## Si dangling bond (backed by two C and one N) with added SH near the interface of nitrided SiO2 on 4H-SiC(11-20), Δz = 0.7 Å into 4H-SiC from interface 2
r2SCAN results
remark: one site in one model; the site was built around H, so may be tight; a lower structure may be missing; not checked against measurements
passivation reaction energy (negative if exothermic) exchanging atoms with orthorhombic S8 and H2 molecules (Fermi level at mid-gap of 4H-SiC): -1.35 eV
defect passivation reaction energy from H₂S evolving 1/2 H₂, exothermic negative, EF at midgap of 4H-SiC: -1.06 eV

## Ga dangling bond (backed by two As and one O) with added SH near the interface of Al2O3 on cation-terminated In0.5Ga0.5As(001), 0.4 Å beneath interface 1 in In₀.₅Ga₀.₅As, upper cation-terminated (001) In₀.₅Ga₀.₅As–Al₂O₃ interface
HISS results
remark: one site in one model; the site was built around H, so may be tight; a lower structure may be missing; not checked against measurements
passivation reaction energy (negative if exothermic) exchanging atoms with orthorhombic S8 and H2 molecules (Fermi level at mid-gap of In0.5Ga0.5As): -1.24 eV
reaction energy of passivation by H₂S with 1/2 H₂ released (negative if exothermic), EF at mid-gap of In₀.₅Ga₀.₅As: -0.74 eV

## a Si dangling bond (backed by three Si) with added SH near the interface of HfSiO4 on Si(001), 0.6 Å into the Si from interface 2, the lower (001) face of Si against HfSiO4
HSE06 results
remark: one site in one model; the site was built around H, so may be tight; a lower structure may be missing; its depth differs with its charge; not checked against measurements
passivation reaction energy (negative if exothermic) exchanging atoms with orthorhombic S8 and H2 molecules (Fermi level at mid-gap of Si): -1.56 eV
energy change on passivation by H₂S, giving off 1/2 H₂, with the Fermi level at the centre of the silicon band gap (negative if energy is released): -1.13 eV